Calculated properties

Sc2InN3 (P-3m1), +1% uniaxial strain along [0001] by DFT-LDA => average volume per atom 11.3 Å³ per atom